Within our DFT code (r²SCAN), aluminum-doped 4H-SiC with a doping concentration of 10^17.5 cm⁻³, grown at 1950 °C, an anion share of 0.5 and a hydrogen pressure of 10^−1 bar (remark: hydrogen from H2 or its compound with the anion, whichever gives it the lower chemical potential) is found to have a log10 of the p-type carrier density in 1/cm³ of 17.09, a log₁₀(compensating charge density/cm⁻³) of 13.42, a log₁₀ of the solubility C_sol in cm⁻³ of 20.34 and a μ − μ_sat of -1.90 eV.
Within HSE (33% exact exchange) defect energies in mass action, GaAs with 10^18.7 beryllium dopant atoms per cubic centimetre, synthesized at 900 °C with the anion share set to 0 is found to have a log10 of the p-type carrier density in 1/cm³ of 18.70, a log₁₀(compensating charge density/cm⁻³) of 14.02 and a μ − μ_sat of -0.161 eV.
WSe2, doped with 10^20.65 cm⁻³ Nb, grown at 1100 °C with anion share 0.5 was studied in VASP (PBEsol), where its log10 of the p-type carrier density in 1/cm³ equals 20.65, its acceptor binding energy equals 0.0789 eV, its log₁₀ of the solubility C_sol in cm⁻³ equals 21.23 and its μ − μ_sat equals -0.415 eV.
Within HSE (33% exact exchange) defect energies in mass action, ZnTe, doped with 10^20.28 cm⁻³ P and 10^20.5 cm⁻³ Be, grown at 1000 °C with anion share 0.4 is found to have a log10 of the p-type carrier density in 1/cm³ of 20.21 and a log₁₀(compensating charge density/cm⁻³) of 19.21.
Within VASP (PBEsol), WS2, doped with 10^20.7 cm⁻³ Nb, grown at 1100 °C with anion share 0.75 and 10^0 bar of hydrogen (remark: hydrogen from H2 or its compound with the anion, whichever gives it the lower chemical potential) is found to have a log10 of the p-type carrier density in 1/cm³ of 20.70 and a μ − μ_sat of -0.162 eV.
GaAs, doped with 10^18.24 cm⁻³ Zn, grown at 420 °C with anion share 0.53 was studied in our DFT code (r²SCAN), where its log10 of the p-type carrier density in 1/cm³ equals 18.22 and its μ − μ_sat equals -0.552 eV.
Within VASP (PBEsol with hybrid band edges), GaAs doped to 10^20.4 atoms/cm³ with zinc and to 10^15 atoms/cm³ with oxygen (grown at 475 °C, anion share 0.9) is found to have a log10 of the p-type carrier density in 1/cm³ of 19.95, a log₁₀(compensating charge density/cm⁻³) of 19.79 and a μ − μ_sat of 0.383 eV.
SnS with 10^18.75 sodium dopant atoms per cubic centimetre, synthesized at 350 °C with the anion share set to 1 was studied in VASP (PBEsol with hybrid band edges), where its log10 of the p-type carrier density in 1/cm³ equals 18.84, its acceptor binding energy equals 0.00140 eV and its μ − μ_sat equals -0.291 eV.